formula & case & functional & magnetic moment [μB per atom] \\
\hline
D022 Al3V(100) & thickness t = 5.6 Å & r2SCAN & 0.22 \\